Formula  Symmetry  Case  Functional  Remark  Result
*AlClF → *AlF + *Cl on the Al/Ir-terminated IrAl(110) facet  -  -  optB88-vdW//rev-vdW-DF2  the same calculation in rev-vdW-DF2 missed its lab check  barrier height from the adsorbed reactant to the transition state 0.48 eV
gas-phase reaction In(acac) → In + acac  -  acac: acetylacetonato  r²SCAN-D4//PBE0-D3(BJ)  not checked against measurements; spin-orbit coupling is treated only roughly  BDE at 298 K 374.9 kJ/mol
amorphous Ga$_{2}$O$_{3}$  -  O atom (neighbours Ga at 1.81 Å (which has 4 O), Ga at 1.81 Å (4 O); 2.89 Å from the defect) at an O vacancy (charge 0; the missing O was bonded to 3 Ga; nearest metals Ga at 1.4 Å, Ga at 1.5 Å, Ga at 2.3 Å, Ga at 3.2 Å and Ga at 3.6 Å), 1 eV broadening, energies calibrated against the measured ZnO peak  LAK with a full core hole on r²SCAN geometries  such values missed their lab check; a learned potential made the glass  O K-edge absorption threshold (taken at a cross-section of 0.25 Mb) 531.82 eV; O K-edge XAS centroid (528–548 eV) 538.25 eV; X-ray absorption peak energy E$_{p}$ (O K edge, 1st of 4 peaks) 533.8 eV; absorption peak position E$_{peak}$ at the O K edge (peak 2 of 4) 535.5 eV; energy of the 3rd of 4 peaks in the O K-edge XAS spectrum 542.5 eV; O K-edge XAS peak position (4th of 4 peaks) 547.0 eV
wurtzite-phase ZnO  -  stress-free, uniform polarization reversal through the layered hexagonal structure  RPA@r²SCAN on r²SCAN+rVV10 geometries  not checked against measurements  ΔE$_{sw}$ (switching barrier) 106.7 meV per formula unit
aqueous Si(CH$_{2}$SiH$_{3}$)$_{2}$(OH)-CH$_{2}$SiH$_{3}$ + HF reaction (Si-C cleavage, SiC or SiCO cluster model)  -  3 additional explicit water molecules, 1 M etchant, dissociative pathway  PBE0-D3(BJ)/SMD//B3LYP-D4  this method missed its lab check; no saddle was found, so a constrained structure stands in for it  G$_{rel}$ of TS3 (forming Si···F bond, 3 H transfers, zero at separated reactants, 25 °C) 124.5 kJ/mol
a-Ga-Zn-O (cation ratio Ga:Zn = 1:5)  -  O vacancy (charge +1; the missing O was bonded to 1 Ga and 2 Zn; nearest metals Ga at 1.7 Å, Zn at 1.9 Å, Zn at 2.3 Å, Zn at 3.3 Å and Zn at 3.6 Å)  HSE06 on r²SCAN geometries  not checked against measurements; a learned potential made the glass; the structure isn't a minimum in HSE06; this form is never the stable one in HSE06  second-moment width √M$_{2}$ of the full In, Ga and H ESR hyperfine envelope 72.1 mT; square root of the second central moment of the full EPR spectrum due to In, Ga and H hyperfine interactions without the nucleus contributing most 0.6 mT; fractional spin participation ratio in a supercell of approximately 150 atoms 0.039
a-Ru$_{30}$Al$_{45}$O$_{25}$  -  liquid-quenched  PBEsol  its elements have begun to separate, so it may depend on the cell's size; a learned potential made the glass  closest O···O contact 2.39 Å; minimum O–Ru nearest-neighbour separation 2.11 Å; minimum O–Al nearest-neighbour separation 1.70 Å; closest Ru···Ru contact 2.25 Å; minimum Ru–Al nearest-neighbour separation 2.32 Å; closest Al···Al contact 2.47 Å
the gas-phase dissociative ionization e⁻ + IrF3 → IrF2 + F⁺ + 2 e⁻  -  -  B2GP-PLYP-D3(BJ)//ωB97X-D3(BJ)  not checked against measurements  thermodynamic threshold energy at 0 K 20.41 eV
Cl on freestanding ML-MoS$_{2}$  -  adsorbate surface density 0.72 × 10¹⁸ m⁻²  r²SCAN+rVV10  -  shortest bond length between an Cl atom of the adsorbate and an S atom of the surface 2.41 Å
β-Si$_{3}$N$_{4}$(0001) with 6.0 OH/nm² and 6.0 NH/nm²  -  reaction O-H* + Hf(MeCp)2Me2 → O-Hf(MeCp)2Me* + CH4 (Hf(MeCp)2Me2 = dimethylbis(methylcyclopentadienyl)hafnium), cell footprint 1.50 nm², gas pressure set to 10 Pa  transition-state theory on optB88-vdW//r²SCAN+rVV10  r2SCAN+rVV10 missed its lab check on sticking probabilities; the slab has a lower form  base-10 logarithm of the per-site net rate in s⁻¹ at 150 °C, assuming no competing reactions 3.4; base-10 logarithm of the per-site net rate in s⁻¹ at 250 °C, assuming no competing reactions 2.5; base-10 logarithm of the per-site net rate in s⁻¹ at 350 °C, assuming no competing reactions 1.9; base-10 logarithm of the per-site net rate in s⁻¹ at 450 °C, assuming no competing reactions 1.4
orthorhombic Hf0.5Zr0.5O2 between W(001) electrodes  -  model's only Hf atom bonded to four O and one W in the orthorhombic Hf0.5Zr0.5O2 in a stack  PBEsol on r²SCAN geometries  atoms' shifts narrowly missed their lab check; one small model of the interface; the shift's zero is unsure by a few tenths of an eV; the frozen core made Hf's shifts 21% too large in test molecules  initial-state Hf 4f binding-energy shift (relative to the mean line 3 to 5.5 Å from the metal in the orthorhombic Hf0.5Zr0.5O2) -0.25 eV
dinickel silicide  Pnma, no. 62  free-standing (001) slab, 0.35 nm thick,, 6-atomic-layer slab, both surfaces Ni-terminated, unrelaxed spacing of 0.64 Å to the subsurface Si layer, T = 300 K, transport along [010]  r2SCAN  not checked against measurements  ballistic conductance per width G/W at -0.2 eV relative to the Fermi level 4.36 G₀/nm; ballistic conductance per width G/W at -0.1 eV relative to the Fermi level 5.34 G₀/nm; ballistic conductance per width G/W at +0.1 eV relative to the Fermi level 5.37 G₀/nm; ballistic conductance per width G/W at +0.2 eV relative to the Fermi level 5.35 G₀/nm
a-InGaZnO (In:Ga:Zn = 4:1:1)  -  metal with the most spin at an O vacancy (charge +1)  HSE06 on r²SCAN geometries  not checked against measurements; a learned potential made the glass; this method's Ga and In couplings were 30 to 70% too small in two measured radicals; the isotropic part lacks core polarization; such forms are almost never the stable ones; most sites may ionize in a larger cell  isotropic ¹¹⁵In hyperfine coupling (mean over 9 sites where that is In) 2803 MHz; ¹¹⁵In isotropic hyperfine parameter a$_{iso}$ (lower end of the range over 9 sites where that metal is In) 1439 MHz; A$_{iso}$(¹¹⁵In) (max. of 9 sites where that metal is In) 6449 MHz; scatter (1σ) of the isotropic ¹¹⁵In hyperfine coupling (over 9 sites where that is In) 1563 MHz; isotropic ¹¹⁵In hyperfine coupling (mean over the 4 sites where it's bonded to 4 O) 2820 MHz; isotropic ¹¹⁵In hyperfine coupling (mean over the 4 sites where it's bonded to 5 O) 1874 MHz
gaseous WF5(NCO)⁻  -  doublet, anion of: pentafluoro(isocyanato)tungsten  ωB97X-D3(BJ)  -  ∠(F–W–N)_max 180 degrees
Mo at a (10-13)[1-210] STGB in hcp Ru  -  Ru-site substitution, solute areal density 1.5 nm⁻²  PBEsol + Landauer transport  the same calculation in r2SCAN missed its lab check on pure metals' clean boundaries; may not be converged  ΔRA relative to the clean boundary 0.029 fΩ m²; Sharvin-corrected specific resistance 0.349 fΩ m²; mean reflection coefficient for electrons 37.9 %; Landauer conductance divided by cross-sectional area 1.087 ×10¹⁵ S/m²
Ge-H bond cleavage in Ge(SiH$_{3}$)$_{2}$F-H (a cluster model of SiGe) by F⁻ in aqueous solution  -  extra explicit waters: 3, etchant: 1 M, mechanism: associative  ωB97M-V/SMD//B3LYP-D4  this method missed its lab check  electronic energy change on forming the reactant complex from the isolated reactants -37.2 kJ/mol; relative electronic energy of TS1 (Ge–O formation and 2 H transfers, separated reactants taken as zero) 6.8 kJ/mol; electronic energy change on forming the intermediate adduct from the isolated reactants -20.0 kJ/mol; electronic energy of the second transition state relative to the separated reactants (Ge-F forms, Ge-H breaks and 2 H transfers) 100.4 kJ/mol; E$_{el}$(product complex) − E$_{el}$(separated reactants) -46.8 kJ/mol
a-InGaZnO (In:Ga:Zn = 1:4:1)  -  O atom (bonded to 2 In and 1 Ga; 3.68 Å from the defect) at interstitial H (charge +1; as a hydroxyl; nearest metals Ga at 2.4 Å, Ga at 2.6 Å, In at 2.6 Å, Ga at 2.8 Å and Ga at 2.9 Å)  r2SCAN  not checked against measurements; a learned potential made the glass; includes a lasting rearrangement of the glass; without the cell's charged background, about 0.2 eV higher per unit of positive charge; with the core hole its sign may differ  initial-state O 1s core-level binding energy shift relative to the O average in the defect-free film -0.47 eV; O 1s binding energy shift in the initial-state approximation, relative to the same atom without the defect -0.42 eV
a-InGaZnO (In:Ga:Zn = 4:2:3)  -  Zn atom (bonded to 4 O; 3.99 Å from the defect) at interstitial H (charge -1; as a hydroxyl; nearest metals In at 2.6 Å, In at 2.8 Å, Zn at 2.8 Å, In at 2.9 Å and Zn at 3.0 Å)  r2SCAN  not checked against measurements; a learned potential made the glass; it may ionize in a larger cell; metals trap two of the electrons, and in HSE06 such forms are almost never as stable as charge +1; without the cell's charged background, about 0.2 eV higher per unit of positive charge; with the core hole its sign may differ  initial-state Zn 1s core-level binding energy shift relative to the Zn average in the defect-free film 0.01 eV; Zn 1s binding energy shift in the initial-state approximation, relative to the same atom without the defect 0.08 eV
dried a-SiO$_{2}$ with strained, exposed Si sites and 1.4 free OH/nm²  -  reaction MoCl5 → MoCl4* + Cl* (opening one of the surface's Si-O bonds), simulation cell cross-section 1.45 nm²  HSE06-D3(BJ)//r²SCAN+rVV10  not checked against measurements; one patch of a glass that a learned potential made; the slab has a lower form  reaction energy from the separated reactants to the adsorbed products -3.44 eV
H-terminated Si$_{0.5}$Ge$_{0.5}$(100)-(2×1) surface with one H per dimer atom  -  etch step (*Ge)2(*SiH)GeH + HF(g) → (*Ge)(*SiH)GeHF + *GeH (HF breaking the Ge-Ge back bond), 1.22 nm^2 surface supercell  r²SCAN+rVV10  this method missed its lab check on barriers; one random arrangement of the alloy  activation energy E$_{a}$, referenced to the adsorbed state 1.70 eV; E$_{TS}$ − E$_{separated}$ reactants 1.47 eV; backward reaction barrier 1.17 eV; max_(i<j) (E$_{j}$ − E$_{i}$) along the reaction path 1.70 eV
thermal ALD of NiSi on Ni/Si-terminated NiSi(111) from Ni(CH2CHCH2)2, then Si2H6  -  doses: 10 Pa for 2 s then 100 Pa for 10 s, with 5 s purges  a mean-field microkinetic model on RPBE//rev-vdW-DF2 (worse than guessing on published processes)  this model missed its lab check; growth from the precursor alone may be false; the model has no sink for the precursor's carbon, so any that stays limits growth; no growth of NiSi, with solid C favoured; that may be false, as this functional puts deposition too far uphill; not yet steady  net per-cycle Ni growth at 200 °C 0.00 atoms/nm²; net per-cycle Si growth at 200 °C 0.024 atoms/nm²; net per-cycle Ni growth at 300 °C 0.019 atoms/nm²; net per-cycle Si growth at 300 °C 0.039 atoms/nm²
gas-phase reaction SeH(tBu) → SeH + tBu  -  -  r²SCAN-D4//PBE0-D3(BJ)  -  BDE at 298 K 227.2 kJ/mol
free pair of neutral zirconium and platinum atoms  -  spin-polarized (unrestricted), lowest state found  scalar-relativistic r²SCAN  -  twice the total spin projection (2S_z) at 1 Å 2; twice the total spin projection (2S_z) at 1.1 Å 2; twice the total spin projection (2S_z) at 1.2 Å 2; twice the total spin projection (2S_z) at 1.3 Å 2; twice the total spin projection (2S_z) at 1.4 Å 2; twice the total spin projection (2S_z) at 1.5 Å 2
gas-phase ion-pair formation e⁻ + GaMe2(vinyl) → GaMe2⁺ + C2H3⁻ + e⁻  -  -  PBE0-D3(BJ)//ωB97X-D3(BJ)  not checked against measurements  thermodynamic threshold energy at 0 K 8.88 eV
a-Ga-Zn-O (cation ratio Ga:Zn = 2:1)  -  Ga atom (bonded to 4 O; 3.16 Å from the defect) at an O vacancy holding two H (charge +2; as one H on metal and a hydroxyl; the missing O was bonded to 3 Ga; nearest metals Ga at 1.6 Å, Ga at 2.0 Å, Ga at 2.3 Å, Zn at 3.1 Å and Ga at 3.2 Å)  r2SCAN  such values missed their lab check; a learned potential made the glass  quadrupole interaction constant C_Q of the ⁷¹Ga nucleus 18.3 MHz; electric field gradient asymmetry parameter 0.13
Mo(110) surface with a 1/2 ML (2×1) oxygen overlayer in threefold sites  -  surface Mo atom (bonded to 10 Mo, and to Cl and Ti of the adsorbate; 1.1 Å below the adsorbate-free surface's top heavy atom) beside reacted TiCl4 (split into Cl2Ti (on Mo and O) and 2 × Cl (on Mo)), adsorbed at a surface density of 0.89 × 10¹⁴ per cm²  PBEsol ΔSCF on r²SCAN+rVV10 geometries  its lab check passed, but had no case like this; other products may be lower  Mo 3d5/2 binding energy (referenced to the Fermi level, calibrated to one measured line) 227.80 eV; molybdenum 3d5/2 core-electron binding energy shift (ΔCEBE) from the same level in the substrate -0.10 eV
the gas-phase dissociation TiF4 → TiF3 + F  -  -  PBE0-D3(BJ)//ωB97X-D3(BJ)  not checked against measurements  BDE(0 K) 5.59 eV
Al self-diffusion along a Σ5 (210)[001] symmetric tilt GB in face-centered cubic Al  -  -  r2SCAN  this method missed its lab check  E$_{vf}$ of Al 0.44 eV; Al self-interstitial formation energy 0.32 eV
SiI$_{3}$OC(CH$_{3}$)(CHC(CH$_{3}$)(O))* → acac* + SiI$_{3}$* on Co/Si-terminated CoSi(100)  -  acac: acetylacetonate  RPBE//rev-vdW-DF2  not checked against measurements; a lower, chelated state may have been missed  ΔE$_{rxn}$ (species adsorbed separately) -1.33 eV
gas-phase silylation Mo((CH3)3CN)2(N(CH3)2)2 + SiH4 → Mo((CH3)3CN)2(N(CH3)2)(SiH3) + HN(CH3)2  -  -  r²SCAN-D4//ωB97X-D3(BJ)  not checked against measurements  molar reaction enthalpy Δ$_{r}$H at T = 298 K 35.7 kJ/mol
gas-phase dissociative electron attachment e⁻ + SiBr(NMe2)2 → SiBr(NMe2)⁻ + NMe2  -  -  B2GP-PLYP-D3(BJ)//ωB97X-D3(BJ)  not checked against measurements  thermodynamic threshold energy at 0 K 1.61 eV
sp²-hybridized amorphous BN  -  reaction B-N + HF → B-F + H-N of one molecule with one B-N bond, single 1.46 Å bond screened for a low-energy TS, first shell of attacked B: 3 N, of leaving N: 3 B at 95° and 139° to the bond, molecule at the site but not yet reacted  r²SCAN+rVV10  the glass is a bond-switching model  B–N distance (attacked atom to leaving atom) 1.50 Å; B–F distance (attacked atom to the molecule's F) 2.87 Å; interatomic distance between the reacting molecule's F and the migrating H 1.01 Å; leaving N–transferred H separation 1.55 Å